Hg<sub>Zn</sub> in Zn<sub>2</sub>Ir<sub>3</sub> (space group R-3m) (1 in 14) was studied in PBEsol, where its density of states within about 0.4 eV of the Fermi level equals 0.711 states/eV per atom.

Within HSE06, V<sub>Zr</sub><sup>0</sup> (site 3 of 3) in Zr<sub>3</sub>Hf (space group Pmm2) (32-atom cell) is found to have a density of states within about 0.4 eV of the Fermi level of 0.664 states/eV per atom.

Within r2SCAN, Cu substituting for Au in TiAu2Al (space group Fm-3m) (1 in 16) is found to have a density of states within about 0.4 eV of the Fermi level of 0.530 states/eV per atom.

Within PBEsol, Rb<sub>Cs</sub> in WCs<sub>2</sub>ClBr<sub>5</sub> (space group I4mm) (1 in 8) is found to have a density of states within about 0.4 eV of the Fermi level of 0.810 states/eV per atom.

Within HSE06, WSTe (space group F-43m) is found to have a density of states within about 0.4 eV of the Fermi level of 0.557 states/eV per atom.

V<sub>La</sub><sup>0</sup> (18-fold site) in Zn<sub>6</sub>Ag<sub>5</sub>La<sub>3</sub> (space group C2/m) (28-atom cell) was studied in HSE06, where its density of states within about 0.4 eV of the Fermi level equals 0.460 states/eV per atom.

Within optB88-vdW, Mg2ScPd2 (space group P-3m1) is found to have a density of states within about 0.4 eV of the Fermi level of 0.559 states/eV per atom.

Within PBEsol, V<sub>Sn</sub><sup>0</sup> (next to 3 Ge and 1 Sn) in Sn<sub>3</sub>Ge<sub>7</sub>Si<sub>2</sub> (space group C2) (36-atom cell) is found to have a density of states within about 0.4 eV of the Fermi level of 0.199 states/eV per atom.

Within PBEsol, Ni<sub>Au</sub><sup>0</sup> in Sn<sub>2</sub>Ni<sub>3</sub>Au<sub>2</sub> (space group R-3m) (28-atom cell) is found to have a density of states within about 0.4 eV of the Fermi level of 0.557 states/eV per atom.

Pt substituting for Ni in Y2Ni2Ga (space group Immm) (1 in 12) was studied in r2SCAN, where its density of states within about 0.4 eV of the Fermi level equals 0.696 states/eV per atom.

Within r2SCAN+rVV10, Ge<sub>Si</sub> in MnP-type PdSi (1 in 16) is found to have a density of states within about 0.4 eV of the Fermi level of 0.262 states/eV per atom.

Within r2SCAN, Y substituting for Hf in Hf2V2C3 (space group C2/m) (1 in 10) is found to have a density of states within about 0.4 eV of the Fermi level of 0.381 states/eV per atom.